ferroelectric o-phase (Pca21) Hf0.5Zr0.5O2 (001) layer between two grounded Pt (111) contacts, 8 cation planes thick, ordered alloy, fcc Pt strained to fit the film, abrupt single-domain model, polarization counted from cubic fluorite, polarized from bottom to top, with one O moved from the film's outermost layer into the electrode at the top interface, one per 53 Å², neutral cell by PBEsol with a finer k-mesh on r2SCAN+rVV10 geometries (remark: not checked against measurements; the electrode is strained by up to 5.7%; an unfinished lab check has two electrodes in the wrong order) -> total-energy change for uptake of that oxygen atom by the electrode 3.69 eV
ferroelectric orthorhombic (Pca2_1) Hf0.5Zr0.5O2(001) sandwiched between short-circuited Si-terminated MoSi2(001) electrodes, 8 cation planes thick, ordered alloy, tetragonal MoSi2 strained to fit the film, abrupt single-domain model, polarization counted from cubic fluorite, polarized from bottom to top, with one O moved from the film's outermost layer into the electrode at the top interface, one per 53 Å², neutral cell by r2SCAN+rVV10 (remark: not checked against measurements; an unfinished lab check has two electrodes in the wrong order) -> total-energy change for uptake of that oxygen atom by the electrode 4.40 eV
short-circuited RhAl(110)/Hf0.5Zr0.5O2(001)/RhAl(110) capacitor with a ferroelectric Pca2_1 film, 8 cation planes thick, ordered alloy, CsCl-type RhAl strained to fit the film, abrupt single-domain model, polarization counted from cubic fluorite, polarized from bottom to top, with one O moved from the film's outermost layer into the electrode at the top interface, one per 79 Å², neutral cell by PBEsol on r2SCAN+rVV10 geometries (remark: not checked against measurements; an electrode reconstructed; the defect is spread over several sites; an unfinished lab check has two electrodes in the wrong order) -> total-energy change for uptake of that oxygen atom by the electrode 2.89 eV
a shorted capacitor of polar (Pca21) Hf0.5Zr0.5O2 (001) between O-ended IrO2(100) electrodes, 8 cation planes thick, ordered alloy, rutile IrO2 strained to fit the film, abrupt single-domain model, polarization counted from cubic fluorite, polarized from bottom to top, with one O moved from the film's outermost layer into the electrode at the bottom interface, one per 79 Å², neutral cell by LDA on r2SCAN+rVV10 geometries (remark: not checked against measurements; the defect is spread over several sites; an unfinished lab check has two electrodes in the wrong order; the film became distorted at an interface) -> total-energy change for uptake of that oxygen atom by the electrode 5.55 eV
ferroelectric o-phase (Pca21) Hf0.5Zr0.5O2 (001) layer between two grounded Mo (110) contacts, 8 cation planes thick, ordered alloy, bcc Mo strained to fit the film, abrupt single-domain model, polarization counted from cubic fluorite, polarized from bottom to top, with one O moved from the film's outermost layer into the electrode at the bottom interface, one per 79 Å², neutral cell by r2SCAN+rVV10 (remark: not checked against measurements; the moved atom left the layer that it was put in; an unfinished lab check has two electrodes in the wrong order) -> total-energy change for uptake of that oxygen atom by the electrode 2.48 eV
short-circuited CoAl(110)/Hf0.5Zr0.5O2(001)/CoAl(110) capacitor with a ferroelectric Pca2_1 film, 8 cation planes thick, ordered alloy, CsCl-type CoAl strained to fit the film, abrupt single-domain model, polarization counted from cubic fluorite, polarized from bottom to top, with one O moved from the film's outermost layer into the electrode at the bottom interface, one per 79 Å², neutral cell by RPBE on r2SCAN+rVV10 geometries (remark: not checked against measurements; the electrode is strained by up to 6.9%; an unfinished lab check has two electrodes in the wrong order) -> total-energy change for uptake of that oxygen atom by the electrode 3.31 eV
ferroelectric orthorhombic (Pca2_1) Hf0.5Zr0.5O2(001) sandwiched between short-circuited Co-terminated CoSi2(001) electrodes, 8 cation planes thick, ordered alloy, fluorite-type CoSi2 strained to fit the film, abrupt single-domain model, polarization counted from cubic fluorite, polarized from bottom to top, with one O moved from the film's outermost layer into the electrode at the top interface, one per 53 Å², neutral cell by LDA on r2SCAN+rVV10 geometries (remark: not checked against measurements; the electrode is strained by up to 5.1%; an unfinished lab check has two electrodes in the wrong order) -> total-energy change for uptake of that oxygen atom by the electrode 3.34 eV
ferroelectric orthorhombic (Pca2_1) Hf0.5Zr0.5O2(001) sandwiched between short-circuited Si-terminated WSi2(001) electrodes, 8 cation planes thick, ordered alloy, tetragonal WSi2 strained to fit the film, abrupt single-domain model, polarization counted from cubic fluorite, polarized from bottom to top, with one O moved from the film's outermost layer into the electrode at the top interface, one per 53 Å², neutral cell by RPBE on r2SCAN+rVV10 geometries (remark: not checked against measurements; an unfinished lab check has two electrodes in the wrong order) -> total-energy change for uptake of that oxygen atom by the electrode 4.33 eV